## iridium (Fm-3m), Heᵢ defect, another low site, He next to 3 Ir, 1.62 Å from the nearest ideal Ir site
r2SCAN+rVV10 on rescaled r2SCAN geometries results
remark: not checked against measurements
relative energy (above r2SCAN's most stable site, which has He next to 4 Ir; without zero-point energy): 0.02 eV

## OSiO(ads) → SiO(ads) + O(ads) on the Ru(0001) surface
harmonic transition-state theory on rev-vdW-DF2 results
remark: this method missed its lab check on barriers
log10 of the forward rate constant in s⁻¹ (200 °C): 6.0
log10 of the forward rate constant in s⁻¹ (300 °C): 7.3
log10 of the forward rate constant in s⁻¹ (400 °C): 8.3
log10 of the backward rate constant in s⁻¹ (300 °C, per site at unit coverages): 5.6

## amorphous SiO₂ surface bearing 4.1 OH groups per nm², tricarbonyl(2,3-dimethylbutadiene)ruthenium adsorbed on a full inhibitor layer of bis(dimethylamino)dimethylsilane (bound by SiMe2(NMe2)2 + H* → SiC4H12N* + C2H7N; 2.1 per nm²), less one molecule per cell,, 1.45 nm² cell
transition-state theory on ωB97M-V//r2SCAN+rVV10 results
remark: not checked against measurements; one patch of a glass that a learned potential made; the reference layer relaxed to a lower form; the slab has a lower form; with estimated vibrations
log10 of the rate constant of molecular desorption in s⁻¹ (150 °C): 10.7
log10 of the rate constant of molecular desorption in s⁻¹ (250 °C): 12.2

## aluminium nitride, Va_N-Si_Al associate, in its lowest form at each charge
DFT-r2SCAN results
remark: not checked against measurements
transition level above valence band (0/-1): 4.11 eV
pressure coefficient of the transition level's height above the valence band (0/-1): 7 meV/GPa
pressure coefficient of the transition level's depth below the conduction band (0/-1): 35 meV/GPa

## monoclinic hafnium(IV) oxide, Cu_Hf defect, net spin 2 μB at charge +1 and 1 μB at charge 0
HISS results
remark: the same atoms are lower as another defect; the spin is unsure; such values missed their lab check
vertical emission energy if radiative (electron capture at charge +1): 4.53 eV

## hydroxylated α-Al₂O₃(0001) (15.3 bridging OH/nm²), band of the O-H stretch of OH bonded to two Al (the lower in wavenumber of 2 such; one mode per cell) at the reacting site after the step O-H* + O-HfCl3* → (O)2HfCl2* + HCl (earlier: HfCl4 binds at O-H and loses Cl as HCl), 1.4 nm² cell
DFT-PBEsol results
remark: the product may have lower forms
mean length of the stretching bonds: 0.974 Å

## amorphous In-Ga oxide (In:Ga = 1:1), In atom (neighbours O at 2.08, 2.09, 2.21, 2.22, 2.23 and 2.34 Å; nearest metal In at 3.14 Å; 4.95 Å from the defect) at an O vacancy (charge +1; the missing O was bonded to 3 Ga; nearest metals Ga at 1.9 Å, Ga at 2.1 Å, Ga at 2.3 Å, Ga at 3.3 Å and In at 3.4 Å)
HSE06 on r2SCAN geometries results
remark: a learned potential made the glass; the structure isn't a minimum in HSE06; it may ionize in a larger cell; this form is never the stable one in HSE06
net s spin on the atom (in its PAW sphere): 0.004 electrons
net p spin on the atom (in its PAW sphere): 0.003 electrons
net d spin on the atom (in its PAW sphere): 0.001 electrons

## SiCl₄ adsorbate on the (110) face of chlorinated rutile TiO₂, 2.6 terminal Cl/nm² and 2.6 bridging Cl/nm², coverage 0.87 per nm², intact
r2SCAN+rVV10 results
shortest bond from adsorbate Cl to surface Ti: 3.10 Å
largest change in Si-Cl bond length on adsorption: 0.036 Å

## CaNiGe (P4/nmm), r2SCAN structure
LAK + Boltzmann transport with a constant mean free path results
remark: not checked against measurements
transverse orbital magnetoresistance Δρ/ρ (averaged over three axes, with field times mean free path at 100 T nm): 1.2 %
transverse orbital magnetoresistance Δρ/ρ (averaged over three axes, with field times mean free path at 1000 T nm): 34 %
longitudinal orbital magnetoresistance Δρ/ρ (averaged over three axes, with field times mean free path at 100 T nm): 0.60 %
longitudinal orbital magnetoresistance Δρ/ρ (averaged over three axes, with field times mean free path at 1000 T nm): 14 %

## gaseous RuF3⁺, triplet, cation of: ruthenium trifluoride
ωB97M-V//ωB97X-D3(BJ) results
remark: the singlet is spin-contaminated, so the true gap is probably about twice this; a ground state's spin is unsure
electronic energy of the singlet relative to the triplet: 0.36 eV

## BPSG with an atomic ratio B:P:Si = 3:2:14 (modeled as Si₂₈B₆P₄O₇₅), reaction P=O + HF → P(F)-OH of one molecule with one P=O bond, at one 1.45 Å bond picked as typical, with the attacked P bonded to O at 1.45, O at 1.57, O at 1.57 and O at 1.58 Å, and the double bond's O to P at 1.45 Å, the 2nd of 2 such
transition-state theory on r2SCAN+rVV10 results
remark: not checked against measurements; the glass is a bond-switching model; may be several orders of magnitude too high; no tunnelling or back reaction
log10 of the rate constant in s⁻¹ (once the molecule is beside the bond, 25 °C): -7.6
log10 of the rate per bond in s⁻¹ (in equilibrium with the gas at 1 bar, 25 °C): -7.6

## C54 TiSi₂ with S substituted on Si sites at the (113) twin boundary, substituting for Si 0.5 Å from the boundary plane, one solute atom per 0.72 nm², with a the shortest axis and c the longest
DFT-r2SCAN results
remark: not checked against measurements
segregation energy from a substitutional site in bulk TiSi2 (negative if bound): -0.11 eV

## Y/F co-substituted polar orthorhombic ZrO₂, Y at 6.25% of the cation sublattice and F at 3.12% of the anion sublattice, stress-free, one quasi-random Zr30Y2O62F2 cell, uniform polarization reversal through the tetragonal structure
r2SCAN+rVV10 results
remark: not checked against measurements
switching barrier: 43.2 meV per formula unit
energy of the reversed state relative to the start, with the dopants left in place: 11.0 meV per formula unit
spontaneous polarization (half the charge switched along c): 49.7 μC/cm²

## ZrO₂(-111) (monoclinic, clean surface), surface O atom (bonded to O and 3 Zr; 2.5 Å below the adsorbate-free surface's top heavy atom; O-O 1.48 Å, O-Zr 2.21 to 2.28 Å) beside reacted F2 (split into 2 × F (on Zr)), coverage 0.75 per nm²
r2SCAN ΔSCF on r2SCAN+rVV10 geometries results
remark: its lab check passed, but had no case like this; other products may be lower; less sure, as electrons probably drifted into a level that the hole pulls down
core-level O 1s binding energy (from the vacuum level of the adsorbate-free surface, calibrated to one measured line): 537.69 eV
core-level O 1s binding-energy shift (relative to the substrate's own line): 2.54 eV
final-state (screening) part of the O 1s shift (relative to the substrate's own line): 0.15 eV

## gas-phase dissociative electron attachment e⁻ + InMe2(StBu) → InMe(StBu)⁻ + CH3
r2SCAN-D4//ωB97X-D3(BJ) results
remark: not checked against measurements
thermochemical threshold energy at 0 K: 0.58 eV

## a-Si₃N₄ (NH₂: 4.3 nm⁻², NH: 4.3 nm⁻²) after Mo(cht)(CO)₃(g) → Mo(cht)(CO)₂(ads) + CO(g), H2 adsorbed, 1.16 nm² cell
r2SCAN+rVV10 results
remark: one patch of a glass that a learned potential made; the slab has a lower form
change in the cell's dipole moment on adsorption (positive if its positive end points outward): 0.00 e Å
zero-point correction to the adsorption energy: 0.06 eV
harmonic entropy of adsorption (250 °C, 1 bar): -78 J/(mol K)

## gaseous GaMe2(NH3), name: amminedimethylgallium
ωB97X-D3(BJ) results
zero-point energy: 2.961 eV

## Br occupying a single Si vacancy 4.2 Å below the MnP-type RhSi(011) surface with Si termination, axes b < a < c
BEEF-vdW on rescaled rev-vdW-DF2 geometries results
remark: the same calculation in rev-vdW-DF2 missed its lab check on pure metals; a whole plane shifted sideways, so it may depend on the slab's size
substitution energy (Br taken from gaseous HBr minus ½ H2, Si returned to solid Si): 3.43 eV

## gas-phase dissociative electron attachment e⁻ + AlMe2(nBu) → AlMe2⁻ + nBu
PBE0-D3(BJ)//ωB97X-D3(BJ) results
remark: not checked against measurements
thermochemical threshold energy at 0 K: 2.42 eV

## reaction LaBr₂⁺(g) → LaBr(g) + Br⁺(g)
ωB97M-V//ωB97X-D3(BJ) results
remark: not checked against measurements; a ground state's spin is unsure; spin-contaminated
dissociation energy at 0 K: 10.28 eV

## dangling bond on an N atom bonded to three Ga, near SiO₂/polar-GaN interfaces, 1.0 Å into the GaN from interface 2, the N face, (000-1), of GaN against SiO2, total charge 0, reaction: N• + H2 → N-H + H
DFT-HSE06 results
remark: one path at one site in one model; the reactants have a lower arrangement; not checked against measurements
energy of the initial state relative to the neutral dangling bond alone and H2 in the gas: 0.79 eV

## a-In–Ga–Zn–O with cation ratio In:Ga:Zn = 1:1:2, O atom (bonded to 3 In and 1 Ga; to 3 In and 1 Zn without the defect; 3.89 Å from the defect) at an O vacancy holding one H (charge -1; as H on metal; the missing O was bonded to 1 In, 1 Ga and 2 Zn; nearest metals Zn at 2.1 Å, In at 2.3 Å, Zn at 2.3 Å, Ga at 2.5 Å and Ga at 3.4 Å)
DFT-r2SCAN results
remark: not checked against measurements; a learned potential made the glass; metals trap two of the electrons, and in HSE06 such forms are almost never as stable as charge +1; includes a lasting rearrangement of the glass; without the cell's charged background, about 0.2 eV higher per unit of positive charge; with the core hole its sign may differ
initial-state O 1s binding-energy shift (relative to its element's mean in the defect-free film): -0.20 eV
initial-state O 1s binding-energy shift (relative to the same atom without the defect): -0.44 eV

## diffusion of the Cu vacancy along the coincidence interface of Al-terminated θ-CuAl2(001) with O-terminated α-quartz SiO2(0001), matched at 3:5 surface cells, rotated by 15°, SiO2 strained by 3.5% and -0.4%
DFT-PBEsol results
remark: the same calculation in r2SCAN missed its lab check; an idealized interface
migration barrier (along [010]): 1.73 eV
migration barrier (along [-100]): 1.73 eV
migration barrier in the easiest direction minus the bulk's: 0.95 eV
migration barrier in the easiest direction minus the bulk's, plus the segregation energy: 0.27 eV

## gaseous OAc⁻, singlet, anion of: the neutral radical of the acetato ligand
ωB97X-D3(BJ) results
Hirshfeld charge on the CH3 group: -0.12 e
Hirshfeld charge on the C atom that bears no H: 0.05 e
Hirshfeld charge on each O atom: -0.47 e